| Compound | Symmetry | System | Theory | Density of states within about 0.2 eV of the Fermi level [states/eV per atom] |
|---|---|---|---|---|
| Ag-Cu compound Ag₃Cu₂ | P4mm | - | r2SCAN+D3(BJ)+SOC | 0.287 |
| TaNiSi (tantalum nickel silicide) | P6̄2m | (101̄0) face, d_slab = 21.2 Å | BEEF-vdW | 0.766 |